YWO4 (No. 15) | DFT (LDA) (remark: doubtful: it includes the strain energy of another functional's geometry) | ΔH_f: -3.16 eV per atom
ordered W0.2Mo0.8S2 (No. 8) | r2SCAN+D3(BJ) | ΔH_f: -1.05 eV per atom
Sc2Ni6Si (No. 12) | BEEF-vdW (remark: doubtful: it includes the strain energy of another functional's geometry) | ΔH_f: -0.52 eV per atom
PtNi2Cu5 (No. 139) | DFT (LDA) (remark: doubtful: it includes the strain energy of another functional's geometry) | ΔH_f: -0.01 eV per atom
Ba4CuAu2 (No. 12) | PBEsol+D3(BJ) (remark: doubtful: it includes the strain energy of another functional's geometry) | ΔH_f: -0.25 eV per atom
6H-BaFeO3 (P63/mmc) | mBEEF (remark: doubtful: it includes the strain energy of another functional's geometry) | ΔH_f: -2.23 eV per atom
Nb3VB4 (No. 7) | PET-OMat-S (machine-learned potential) | ΔH_f: -0.73 eV per atom
Fe2PdMn5Co (Cm) | PET-OMat-S (machine-learned potential) | ΔH_f: 0.04 eV per atom
Sr2Mg2ZnCu3Si4 (No. 8) | DFT-HSE06 | ΔH_f: -0.25 eV per atom
CrMnRuAs (F-43m) | BEEF-vdW (remark: doubtful: it includes the strain energy of another functional's geometry) | ΔH_f: 0.17 eV per atom
NbAuSe2 (P63/mmc) | DFT-HSE06 (remark: doubtful: it includes the strain energy of another functional's geometry) | ΔH_f: -0.73 eV per atom
V2W7 (No. 164) | PET-MAD-S 1.6 (machine-learned potential) | ΔH_f: -0.09 eV per atom
Sc5CoAg4 (No. 123) | MACE-MPA-0 (machine-learned potential) | ΔH_f: -0.29 eV per atom
BeTlSbCl6 (P3) | r2SCAN+rVV10 | ΔH_f: -1.28 eV per atom
ZrIrAs (P-6m2) | DFT (LDA) (remark: doubtful: it includes the strain energy of another functional's geometry) | ΔH_f: -0.85 eV per atom
BaSr4Ca8 (No. 12) | DFT-PBEsol | ΔH_f: 0.02 eV per atom